Computed values

compound & space group & case & theory & remark & result \\
\hline
alpha-cristobalite SiO₂ (101) surface carrying 4.9 × 10¹⁴ single silanols/cm² & - & band of the torsion of NH2 bonded to Mo (one mode per cell) at the reacting site after the step O-MoCl4* + NH3 → O-MoCl3(NH2)* + HCl (earlier: MoCl5 binds at O-H and loses Cl as HCl), 1.6 nm² cell & r2SCAN+rVV10 & such values missed their lab check in r2SCAN+rVV10; the product may have lower forms & harmonic frequency 511 cm-1; harmonic wavenumber with deuterium substituted for hydrogen 363 cm-1 \\
clean Si(001)-(2×1) surface & - & band of the umbrella of GeH3 bonded to Ge (one mode per cell) at the reacting site after the step GeH4(g) → GeH3* + H* (at neighbouring atoms of two dimers in one row (bare Ge and bare Ge)), 2.4 nm² cell & DFT (PBEsol) & the product may have lower forms & harmonic frequency 726 cm-1 \\
monoclinic HfO2 & P21/c & N on O's site next to Y on Hf's site, charge +4, at a 3-fold site of O, C1 symmetry, local vibrational mode: the 2nd highest of 3, mainly a stretch of O-N & r2SCAN meta-GGA & its lab check passed, but had no case like this & harmonic vibrational frequency 1174 cm-1; harmonic wavenumber after ¹⁴N → ¹⁵N isotopic substitution at the defect N atom 1150 cm-1; harmonic frequency ω with an O atom 1.28 Å away from the defect's N labeled as ¹⁸O instead of ¹⁶O 1152 cm-1 \\
β-Si3N4(0001) with 6.0 NH2 and 6.0 NH per nm² & - & band of the Si-N stretch of NH2 bonded to Si (mixed with the motion of the slab's own bonds; one mode per cell) at the reacting site before the step N-H* + Si(nPr)Cl3 → N-Si(nPr)Cl2* + HCl, 1.5 nm² cell & DFT (PBEsol) & such values missed their lab check in r2SCAN+rVV10 & harmonic frequency 821 cm-1 \\